Simulation summary

r2SCAN on HSE06 geometries predicts that copper at an interstitial site (Cu_i) in quartz (silica) [P3221] (charge 0, spin 1/2, about C2 symmetry, nucleus: Cu with 2 O at 2.15 to 2.16 Å and 1 Si at 2.33 Å, part of the defect and with the most spin) (remark: transition-metal guests' couplings missed their lab check; this charge is never the stable one; much of the isotropic part may be the PAW potential's error; the orbital term is left out, and may be large) has an A_iso(⁶³Cu) of 4087 MHz.